Calculated properties

Crystal & Space group & Case & Functional & Remark & Result \\
\hline
Pt$_3$B$_2$ & R$\bar{3}$c, rhombohedral & - & DFT-PBEsol & - & density of states within about 0.4 eV of the Fermi energy 0.151 states/eV per atom \\
ZrFe$_3$B$_2$ & P6/mmm, hexagonal & B-site Ga (Ga$_{B}$), 1 in every 12 substituted & DFT-HSE06 & - & density of states within about 0.4 eV of the Fermi energy 0.431 states/eV per atom; spin polarization around the Fermi energy 7.16 %; total spin magnetic moment of the cell 41.52 μB; max. atomic spin moment m$_s$ 2.693 μB \\
delta-Al$_3$Ni$_2$ & - & - & HSE12 & - & density of states within about 0.4 eV of the Fermi energy 0.181 states/eV per atom \\
CeRuSiH & P4/nmm, tetragonal & neutral H vacancy (V$_{H}$), simulation box of 32 atoms & DFT-r2SCAN & - & density of states within about 0.4 eV of the Fermi energy 0.875 states/eV per atom; spin polarization around the Fermi energy 52.14 %; total spin magnetic moment of the cell 7.063 μB; max. atomic spin moment m$_s$ 0.784 μB \\
CoCuAl$_4$ & P3m1, trigonal & Al-site Si (Si$_{Al}$) (next to 9 Al and 3 Cu), 1 in every 16 substituted & optB88-vdW & - & density of states within about 0.4 eV of the Fermi energy 0.502 states/eV per atom; spin polarization around the Fermi energy -12.90 %; total spin magnetic moment of the cell 2.228 μB; max. atomic spin moment m$_s$ 0.585 μB \\
A15 V$_3$Ni & - & vanadium-site Ti (Ti$_{V}$), 1 in every 24 substituted & vdW-DF2 & - & density of states within about 0.4 eV of the Fermi energy 1.328 states/eV per atom \\
Sr2CaPd3Sb4 & P-4m2 & neutral Sr vacancy, 30-atom cell & DFT-PBEsol & - & density of states within about 0.4 eV of the Fermi energy 0.435 states/eV per atom \\
Y$_2$Pt$_9$Sb & P4/mmm, tetragonal & Sb-site As (As$_{Sb}$), 1 in every 4 substituted & DFT-r2SCAN & - & density of states within about 0.4 eV of the Fermi energy 0.464 states/eV per atom \\
Nb$_3$Ru & Fm$\bar{3}$m, cubic & Nb-site Mo (Mo$_{Nb}$) (next to 8 Nb), 1 in every 24 substituted & DFT-HSE06 & - & density of states within about 0.4 eV of the Fermi energy 0.490 states/eV per atom \\
Ta$_4$Nb$_2$C$_3$ & P31m, trigonal & neutral Nb vacancy (V$_{Nb}$), simulation box of 27 atoms & r²SCAN+SOC & - & density of states within about 0.4 eV of the Fermi energy 0.388 states/eV per atom \\
Ti$_3$RuCoCu & P4mm, tetragonal & Ti-site W (W$_{Ti}$) (next to 4 Co, 4 Ru and 6 Ti), 1 in every 12 substituted & vdW-DF3-opt1 & - & density of states within about 0.4 eV of the Fermi energy 0.963 states/eV per atom \\
Nb$_4$InTe$_4$Se$_4$ & F$\bar{4}$3m, cubic & neutral Nb vacancy (V$_{Nb}$), simulation box of 52 atoms & DFT-HSE06 & doubtful: the cells may differ in a second way, such as a distortion that only some of them made, so their differences needn't come from the stated change & density of states within about 0.4 eV of the Fermi energy 0.354 states/eV per atom \\